First-principles data

Formula & Case & Functional & Remark & Chromium-53 nuclear quadrupole coupling constant (NQCC) [MHz] & Electric field gradient asymmetry parameter \\
\hline
w-AlN & Cr dopant on an Al site, charge -1, spin 2, about C3v symmetry, nucleus: Cr with 4 N at 2.03 to 2.07 Å, part of the defect and with the most spin & HSE & not checked against measurements & -49.6 & 0.00 \\